Calculated properties

When the reaction Rh(CH2CHCHCH2)(Cp)* → Rh(CH2CHCHCH)(Cp)* + H* on Rh(111) is calculated with r2SCAN+rVV10//rev-vdW-DF2 (remark: the same calculation in rev-vdW-DF2 missed its lab check; DFT didn't follow the whole path; the slab's lower magnetic state isn't used), the activation energy from the adsorbed reactant is 0.57 eV and the TS energy vs. gas-phase reactant is -2.72 eV.

When the reaction IrCp(CO)2* → Ir(cyclo[CCHCHCHCH])(CO)2* + H* on Ir(211) is calculated with RPBE//rev-vdW-DF2 (remark: a pose with a barely broken bond is lower; it probably has a faster way to split), the activation energy from the adsorbed reactant is 0.62 eV.

We ran optB88-vdW//rev-vdW-DF2 on the reaction CHNH2* → CHNH* + H* on Al-terminated Al3Ti(110) (remark: the same calculation in rev-vdW-DF2 missed its lab check) and found that its activation energy from the adsorbed reactant is 0.92 eV.

When CH2CH(ads) → C2H2(ads) + H(ads) on Al-terminated RuAl(100) is calculated with r2SCAN+rVV10//rev-vdW-DF2 (remark: the same calculation in rev-vdW-DF2 missed its lab check), the activation energy from the adsorbed reactant is 1.27 eV.

When the reaction Ti(N(CH3)2)2(Cp)* → Ti(N(CH3)2)(Cp)* + N(CH3)2* on Si-terminated C54-TiSi2(111) is calculated with RPBE//rev-vdW-DF2, the activation energy from the adsorbed reactant is 0.15 eV.

We ran rev-vdW-DF2 on the surface dissociation step AlCl3* + * → AlCl2* + Cl* on Al/Rh-terminated RhAl(110) (remark: this method missed its lab check; it probably has a faster way to split; the top lies below the separated reactants or products) and found that its activation energy from the adsorbed reactant is -0.01 eV and its TS energy vs. gas-phase reactant is -1.95 eV.

When the reaction BH2N(C(CH3)(NCH3))(CH3)* → Me-amd* + BH2* on Ni(111) (Me-amd: N,N'-dimethylacetamidinate) is calculated with rev-vdW-DF2 (remark: this method missed its lab check), the activation energy from the adsorbed reactant is 0.88 eV and the TS energy vs. gas-phase reactant is -1.46 eV.

When SiHF* dissociation to SiH* + F* on Ni-terminated δ-Ni2Si(100) (cell axes ordered b < a < c) is calculated with r2SCAN+rVV10//rev-vdW-DF2 (remark: the same calculation in rev-vdW-DF2 missed its lab check), the activation energy from the adsorbed reactant is 1.45 eV.

We ran r2SCAN+rVV10//rev-vdW-DF2 on BH2F* dissociation to BH2* + F* at the (111) surface of molybdenum (remark: the same calculation in rev-vdW-DF2 missed its lab check) and found that its activation energy from the adsorbed reactant is 0.10 eV and its TS energy vs. gas-phase reactant is -2.15 eV.

When the reaction CH3CH(CH)NC(CH3)NCH(CH2)CH3* → CH3CH(CH)NC(CH3)NCH(CH)CH3* + H* on Co(0001) is calculated with rev-vdW-DF2 (remark: this method missed its lab check), the activation energy from the adsorbed reactant is 0.56 eV.

When the reaction CHCHCH* → C2H2* + CH* on Si-terminated NiSi2(111) is calculated with optB88-vdW//rev-vdW-DF2 (remark: the same calculation in rev-vdW-DF2 missed its lab check), the activation energy from the adsorbed reactant is 2.44 eV.

We ran rev-vdW-DF2 on WOF(a) → WF(a) + O(a) on the Si-terminated (112) face of the tetragonal polymorph of WSi2 (remark: this method missed its lab check) and found that its activation energy from the adsorbed reactant is 1.26 eV.

We ran r2SCAN+rVV10//rev-vdW-DF2 on the surface dissociation step Al(CH3)Cl2* + * → Al(CH3)Cl* + Cl* on Al/Sc-terminated Al3Sc(111) (remark: the same calculation in rev-vdW-DF2 missed its lab check) and found that its activation energy from the adsorbed reactant is 0.09 eV and its TS energy vs. gas-phase reactant is -1.67 eV.

We ran r2SCAN+rVV10//rev-vdW-DF2 on the reaction SiHN(C(CH3)(NCH3))(CH3)* → SiN(C(CH3)(NCH3))(CH3)* + H* on Sc/Si-terminated ScSi(010) (axes c < a < b) (remark: the same calculation in rev-vdW-DF2 missed its lab check; the program warned about an electronic state) and found that its activation energy from the adsorbed reactant is 0.45 eV.

When the reaction CH3C(CH3)NC* → CH3C(CH2)NC* + H* on Ni/Si-terminated NiSi(111) is calculated with RPBE//rev-vdW-DF2, the activation energy from the adsorbed reactant is 1.61 eV.

When (CH3)3CNH(ads) → (CH3)3CN(ads) + H(ads) on Si-terminated TaSi2(10-12) is calculated with r2SCAN+rVV10//rev-vdW-DF2 (remark: the same calculation in rev-vdW-DF2 missed its lab check), the activation energy from the adsorbed reactant is 1.32 eV.